Computed values

compound	case	method	remark	result
Si-Si back-bond oxidation of corner Si(OH)-Si on an H-saturated Si10 cluster mimicking a (111) silicon face, by H<sub>2</sub>O<sub>2</sub> and NH<sub>3</sub> in water	3 further explicit waters, etchant at 1 mol/L, its parts already together, multistep oxidation	ωB97M-V/SMD//B3LYP-D4	this method missed its lab check	ΔG of the reactant complex vs. separated reactants (25 °C) 16.2 kJ mol⁻¹; activation free energy from the separated reactants to the first transition state (Si–O bond formation) at 25 °C 44.6 kJ mol⁻¹; G(first intermediate, adduct) − G(separated reactants) at 25 °C 31.7 kJ mol⁻¹; ΔG(IM2) relative to isolated reactants (bond cleaved, new group on central atom, T = 25 °C) 55.0 kJ mol⁻¹; Gibbs free energy of the product complex relative to the separated reactants at 25 °C -485.0 kJ mol⁻¹
Os<sub>3</sub>(CO)<sub>10</sub>H<sub>2</sub>(cr)	molecular crystal, space group P-1, 2 formula units per primitive cell	r²SCAN+rVV10//rev-vdW-DF2	the same calculation in rev-vdW-DF2 missed its lab check on differences between like compounds	magnitude of the static lattice energy (vibrations neglected) 121.6 kJ mol⁻¹; ΔH<sub>subl</sub> at T = 298 K 116.7 kJ mol⁻¹
Si-site N complexed with H in the vicinity of the Si(001)–HfO<sub>2</sub> interface	1.8 Å into the Si from interface 1, the upper (001) face of Si against HfO2	HISS	one site in one model; one charge is only metastable; includes a wider rearrangement of the stack; its depth differs with its charge; the same calculation in HSE06 missed its lab check	thermodynamic charge-state transition energy (0/-2) from the top of the silicon valence band 1.60 eV
F on O's site in a stack of amorphous HfO2 and amorphous SiO2 between TiN(001) electrodes with 1.7 more O per nm²	5.4 Å from the electrode's outer plane at interface 1 (with the amorphous HfO2), in the amorphous HfO2, at a site bonded to 4 Hf, 8.6×10¹³ per cm²	r²SCAN	one site in one model; includes another atom's leaving its site	defect charge state with E<sub>F</sub> aligned to the electrode Fermi level 1 e; Bader electrons gained by the electrode from the defect 0.51; fluorine Bader charge -0.82 e; shortest bond length of the F atom, to Hf 2.230 angstrom
amorphous In-Ga mixed oxide with a molar In-to-Ga ratio of 1:5	O vacancy with one H 2.1 Å away (charge 0; as H on metal; the missing O was bonded to 3 Ga; the metals nearest to the vacant site are Ga at 1.7 Å, Ga at 2.2 Å, Ga at 2.4 Å, Ga at 3.2 Å and Ga at 3.4 Å)	r²SCAN	not checked against measurements; a learned potential made the glass; this form is never the stable one in HSE06	standard deviation of the full EPR spectrum due to In, Ga and H hyperfine splittings 155.7 mT; second-moment width √M<sub>2</sub> of the full In, Ga and H ESR hyperfine envelope omitting the nucleus with the largest share of M<sub>2</sub> 5.4 mT; spin PR (fraction of the ~180-atom supercell) 0.018
the aqueous cleavage of the Si-C bond of SiF3-CH2NH2 (a cluster model of a low-k film, as made or after a plasma) by HF2⁻	3 further explicit waters, etchant at 1 mol/L, associative path	DLPNO-CCSD(T)/CBS//B3LYP-D4 plus ωB97M-V/SMD solvation	this method missed its lab check	G(first intermediate, adduct) − G(separated reactants) at 25 °C -67.6 kJ mol⁻¹; Gibbs free energy of TS2 (Si–F bond formation) relative to the separated reactants at 25 °C -37.8 kJ mol⁻¹; free energy of intermediate 2 (an adduct) with respect to the isolated reactants at 25 °C -77.7 kJ mol⁻¹; Gibbs energy of the third transition state relative to the separated reactants (Si-C breaks and 3 H transfers, 25 °C) 45.2 kJ/mol; Gibbs free energy of the product complex relative to the separated reactants at 25 °C -177.0 kJ mol⁻¹
4H-SiC with SiO<sub>2</sub> films on its polar faces	Si atom (bonded to 3 C at 2.13 to 2.18 Å and 3 Si at 2.49 to 2.56 Å; 1.2 Å from the defect's centre; 3.4 Å into the 4H-SiC from the interface at the Si face (0001) of 4H-SiC) at a C vacancy (charge -2; 3.8 Å into the 4H-SiC from the interface at the Si face (0001) of 4H-SiC) in a stack	PBEsol ΔSCF on HSE06 geometries	atoms' shifts narrowly missed their lab check; one small model of the interface; the frozen core made Si's shifts 12% too large in test molecules	Si 2p binding energy minus its average over interior sites of the 4H-SiC without the defect -1.20 eV; initial-state term of the Si 2p XPS chemical shift, measured from the mean peak position within the 4H-SiC of the defect-free model -0.71 eV; screening term in ΔE<sub>B</sub>(Si 2p), with the mean line inside the defect-free 4H-SiC taken as zero -0.49 eV
bare Cu(111) slab	Sn atom (bonded to 4 N, and to 2 Cu of the surface) of intact adsorbed Sn(NMe2)4, coverage 0.67 per nm²	r²SCAN+rVV10	partly dissociated, with a bond stretched by over 18%; at best metastable, as a reacted form is lower	minimum bond distance r<sub>min</sub>(Sn–N) 2.06 angstrom; longest Sn–N bond 2.40 angstrom; minimum adsorbate–substrate bond length d(Sn–Cu) 2.70 angstrom; distance from Sn to the farthest surface Cu atom bonded to it 2.71 angstrom; vertical position with respect to the top non-H surface atom prior to adsorption 2.4 angstrom
amorphous In-Ga mixed oxide with a molar In-to-Ga ratio of 1:2	O atom (bonded to 4 Ga; 3.28 Å from the defect) at interstitial H (charge -1; as a hydroxyl; nearest metals Ga at 2.4 Å, Ga at 2.4 Å, Ga at 2.5 Å, In at 2.6 Å and Ga at 3.1 Å)	r²SCAN	not checked against measurements; a learned potential made the glass; metals trap two of the electrons, and in HSE06 such forms are almost never as stable as charge +1; includes a lasting rearrangement of the glass; without the cell's charged background, about 0.2 eV higher per unit of positive charge; with the core hole its sign may differ	O 1s XPS binding energy shift (initial-state approximation) referenced to the mean of all O sites in the defect-free film -0.41 eV; O 1s BE shift (initial state only, same atom, defective minus pristine) -0.15 eV
bare iridium (111) substrate	band of the rock of CH3 bonded to N (the 3rd highest in wavenumber of 3 such; one mode per cell) at the reacting site before the step SiMe3* → SiMe2* + Me* (earlier: SiMe3(NMe2) dissociates at its bond to NMe2), 1.0 nm² cell	rev-vdW-DF2	such values missed their lab check in r2SCAN+rVV10	harmonic normal-mode frequency 1040 cm^-1
amorphous indium gallium zinc oxide with an atomic ratio of In:Ga:Zn = 1:4:1	O atom (bonded to 1 In and 2 Ga; to 1 In and 3 Ga without the defect; 3.07 Å from the defect) at an O vacancy holding one H (charge -1; as H on metal; the missing O was bonded to 1 In, 1 Ga and 1 Zn; nearest metals Ga at 1.7 Å, In at 2.0 Å, Zn at 2.2 Å, Ga at 3.2 Å and Ga at 3.7 Å)	LAK on r²SCAN geometries	such values missed their lab check; a learned potential made the glass; metals trap two of the electrons, and in HSE06 such forms are almost never as stable as charge +1	oxygen-17 quadrupolar coupling C_Q 4.05 MHz
initially bare Rh(111), after adsorbing 4.0 Br per nm²	removal of one surface atom as Rh(g), 0.75 nm² cell	rev-vdW-DF2//r²SCAN+rVV10	not checked against measurements; an upper bound; r2SCAN+rVV10's magnetism here may be an artefact	removal energy of the most easily removed site found, with surface species providing any ligands 7.19 eV
clean GaN(10-10) surface after uptake of 8.1 Cl atoms/nm²	reaction HCl(g) → Cl(surface) + 1/2 H2(g), 0.99 nm² cell	HSE06//r²SCAN+rVV10	not checked against measurements; a rebuilt layer, which a real surface needn't reach	mean differential reaction energy over the range from zero to this coverage -0.45 eV
Si<sub>2</sub>H<sub>6</sub> adsorbate on a Ni/Si-terminated NiSi(010) slab (bulk axes b < a < c)	-	optB88-vdW//rev-vdW-DF2	the same calculation in rev-vdW-DF2 missed its lab check; an adsorbate has partly split	energy of adsorption (negative = exothermic) -1.39 eV; formation energy relative to SiH<sub>4</sub>(g) and H<sub>2</sub>(g) -1.26 eV
aqueous-phase Si–N bond cleavage of Si(OSiH<sub>3</sub>)<sub>3</sub>–NHSiH<sub>3</sub> (silicon oxynitride cluster) by F⁻ in the presence of NH<sub>4</sub>⁺	3 further explicit waters, etchant at 1 mol/L, its parts already together, associative path	LC-ωPBE-D3(BJ)/SMD//B3LYP-D4	this method missed its lab check; ωB97M-V's Si-N barriers are far below those from measured etch rates	overall free-energy barrier ΔG‡ (25 °C, largest climb from the reactants or any earlier minimum) 53.1 kJ mol⁻¹; decadic logarithm of the Eyring–Polanyi rate per bond in s⁻¹ at 25 °C with the pre-formed etchant complex at 1 mol dm⁻³ 3.5
CoCp2 adsorbed on bare W(110)	coverage 0.88 per nm², intact	r²SCAN+rVV10	partly dissociated, with a bond stretched by over 18%	E<sub>def</sub>,surf 0.57 eV; adsorbate deformation energy 7.88 eV; adsorbate-slab interaction energy, excluding deformation energies -13.49 eV